Computed values

Crystal & Symmetry & Case & Theory & Remark & Result \\
\hline
double perovskite Ca₂ScSbO₆ & - & Va_{O} center, site 4e at 0.36 0.21 0.05, in the growth that favours it most & r2SCAN with HSE06 band edges & further charges may be stable & formation energy (EF = Eg/2) 1.93 eV \\
MoSi2-type Ti₂Zn & - & - & r2SCAN & - & V/N 16.1 Å3/atom \\
Ag₅(PO₄)Te(001) slab & P4/nmm & top layer Te, then 4 Ag, from the bulk band edges & r2SCAN & - & ionization potential (IP) 5.14 eV \\
alpha-quartz SiO₂ & P3₂21 & Zr_{Si}–Fᵢ & HSE06 & Zr_Si–F_i(+1) can rearrange into a lower defect; Zr_Si–F_i can rearrange into a lower defect; the host may rearrange around Zr_Si–F_i(+1); shallow levels aren't counted & maximum stable charge 1 e \\